Simulation summary

Sr₃IrO₆ (#14), neutral vacant Sr site (VSr) (8-fold site), cell size N_atoms = 40 / GGA-PBEsol (remark: not the ground state; doubtful) / total spin moment per cell 4 Bohr magnetons / maximum atom-resolved spin moment 1.113 Bohr magnetons
CuGaCl2I2 (P1), Te substituting for Cl (site 1 of 2), 1 in 12 / r2SCAN meta-GGA / total spin moment per cell 1 Bohr magnetons / maximum atom-resolved spin moment 0.312 Bohr magnetons